DFT results

Calculations on orthorhombic GeMg5O8Zn (Immm) with r²SCAN yield a cell volume per atom of 10 Å^3/atom. With rVV10, we obtain for monoclinic AlInS2Te (Cm) a cell volume per atom of 27 Å^3/atom. Calculations on tetragonal GdNbO4 (I41/amd) with r²SCAN yield a cell volume per atom of 15 Å^3/atom. With HSE, we obtain for tetragonal MoSi2V2 (P4/mbm) a cell volume per atom of 13 Å^3/atom.